[HSE06 ΔSCF] SiO2/GaN stack with interfaces on the polar GaN faces, Ga atom (bonded to 2 O at 1.81 to 1.85 Å, 1 N at 2.20 Å and 1 Si at 2.48 Å; 1.3 Å from the defect's centre; 1.4 Å into the amorphous SiO2 from the interface at the N face (000-1) of GaN) at an O vacancy (charge 0; 1.7 Å into the amorphous SiO2 from the interface at the N face (000-1) of GaN) in a stack (remark: atoms' shifts narrowly missed their lab check; one small model of the interface): Ga 2p core-level shift (CLS) referenced to the same atom in the defect-free cell = -0.03 eV
[PBEsol ΔSCF on r2SCAN geometries] amorphous SiO2 sandwiched between Ru(0001) electrodes with 1.1 additional O atoms/nm², Si atom (bonded to 3 O at 1.63 to 1.68 Å and 1 N at 1.65 Å; bonded to the added N; 4.6 Å into the amorphous SiO2 from the electrode's outer plane) at N on O's site (4.4 Å into the amorphous SiO2 from the electrode's outer plane) in a stack (remark: atoms' shifts narrowly missed their lab check; one small model of the interface; the shift's zero is unsure by a few tenths of an eV; the frozen core made Si's shifts 12% too large in test molecules): Si 2p core-level shift (CLS) referenced to the average binding energy 3 to 5.5 Å from the metal in amorphous SiO2 with the defect absent = -2.57 eV, Si 2p ΔBE, initial-state part (ref. mean line 3–5.5 Å from the metal in defect-free a-SiO2) = -1.63 eV, total minus initial-state Si 2p binding-energy shift, both referenced to the average 3–5.5 Å from the metal in amorphous SiO2 without the defect = -0.94 eV
[HSE06 on r2SCAN geometries] single Y impurity atom in glassy SiOₓ with x = 1.5, charge +2, Fermi level at mid-gap, mean over cells' lowest sites (remark: not checked against measurements; the glass is a bond-switching model; the glass settled further in some cells; charge or spin leaves the guest in some cells): solution energy (atomic Y reference) = -2.53 eV
[ωB97X-D3(BJ)] TaH2Cl3 + BH3 → TaH3Cl2 + BH2Cl (gas-phase ligand exchange): length of the first reactant's tantalum–chlorine bond undergoing reaction = 2.28 Å, BO_Mayer(Ta–Cl) of the reacting bond in reactant 1 = 1.21, atomic charge of Ta in the first reactant from Hirshfeld population analysis = 0.57 e, length of the reacting B–H bond in the second reactant = 1.20 Å, Mayer bond order of the reacting B-H bond in the second reactant = 0.98, Hirshfeld (stockholder) charge of boron in the second reactant = 0.18 e
[HSE06-D3(BJ)//r2SCAN+rVV10] clean Si(001)-(2×1) with a top layer of As, neutral N atom on Si's site, 2.36 nm² cell (remark: r2SCAN+rVV10 missed its lab check; includes a rearrangement of the surface; the dopant has lost some of that site's bonds): E(layer 3, between dimer rows) − E(layer 9) = 0.31 eV
[HSE06 on r2SCAN geometries] amorphous Ga-Zn-O with Ga:Zn = 1:5, H atom (neighbours Zn at 1.58 Å (which has 2 O), Ga at 1.85 Å (4 O); nearest O at 2.48 and 2.56 Å) at an O vacancy with one H 2.4 Å away (charge 0; as H on metal; the missing O was bonded to 1 Ga and 3 Zn; the metals nearest to the vacant site are Ga at 1.7 Å, Zn at 2.1 Å, Zn at 2.1 Å, Zn at 2.5 Å and Ga at 3.2 Å) (remark: a learned potential made the glass; this form is never the stable one in HSE06): atomic s spin population ρ_s in the PAW sphere = 0.010 electrons
[r2SCAN+rVV10//rev-vdW-DF2] solid Ti(C4H10Se)2Cl4 (C4H10Se has SMILES CC[Se]CC), molecular crystal, space group P21/c, 4 formula units per primitive cell (remark: the same calculation in rev-vdW-DF2 missed its lab check on differences between like compounds): latent heat of sublimation at 298 K = 131.9 kJ/mol
[LAK on r2SCAN geometries] amorphous Ga-Zn-O with Ga:Zn = 1:1, Ga atom (bonded to 5 O; 3.34 Å from the defect) at an O vacancy holding one H (charge +1; as H on metal; the missing O was bonded to 2 Ga and 1 Zn; nearest metals Ga at 1.6 Å, Ga at 2.0 Å, Zn at 2.5 Å, Zn at 3.1 Å and Zn at 3.3 Å) (remark: such values missed their lab check; a learned potential made the glass): ⁷¹Ga C_Q = -22.5 MHz
[G0W0@ωB97X-D3(BJ)//ωB97X-D3(BJ)] gaseous Pt(CO)3(NMe3), name: tricarbonyl(trimethylamine)platinum (remark: not checked against measurements): binding energy of occupied level 13 counted down from the HOMO, degenerate levels counted once = 18.7 eV, binding energy of occupied level 14 counted down from the HOMO, degenerate levels counted once = 19.0 eV, binding energy of occupied level 15 counted down from the HOMO, degenerate levels counted once = 20.4 eV, binding energy of occupied level 16 counted down from the HOMO, degenerate levels counted once = 23.5 eV, binding energy of occupied level 17 counted down from the HOMO, degenerate levels counted once = 29.2 eV, binding energy of occupied level 18 counted down from the HOMO, degenerate levels counted once = 34.5 eV
[r2SCAN] S solutes at the coherent Σ3 (112) twin, tilt axis [1-10], in bcc W, substituting for W, 8.13 solute atoms per nm² (remark: the solute changed the boundary's structure): minimum S–W separation = 2.37 Å, minimum S–S separation = 2.74 Å, Q_Bader of solute S = -1.03 e, change in grain boundary normal expansion with respect to the clean boundary = -0.24 Å
[ωB97M-V//ωB97X-D3(BJ)] reaction of CrO2Cl2 with HI to form CrO2ClI and HCl in the gas phase (remark: this method missed its lab check on activation energies): enthalpy of activation at 298 K (singlet pathway, from separated reactants) = 82.6 kJ/mol
[HSE06 on r2SCAN geometries] GaN (space group P63mc), P on N's site at the perfect basal screw dislocation, Burgers vector 1/3⟨11-20⟩, line along ⟨11-20⟩, core structure: shuffle set, in the middle of a six-membered ring, one defect per 12.7 Å of line (remark: the same calculation in r2SCAN missed its lab check in Si): defect–dislocation interaction energy at defect charge q = 0, with attraction counted as positive = 1.11 eV